Compound  System  Functional  Remark  Transition-state C–H bond length for the bond being broken [Å]  Transition-state imaginary-mode wavenumber with immobile slab atoms, sign dropped [cm⁻¹]  net QTAIM charge on the adsorbate in the transition state [e]  ZPE difference between transition state and initial state [eV]
the reaction (CH3)2NNH2* → CH3N(CH2)NH2* + H* on Rh(111) precovered with 7.9 NH per nm²  1.01 nm² cell  rev-vdW-DF2  the barrier may be too high, as the path starts above the reactants' lowest state  1.64  903  0.03  -0.16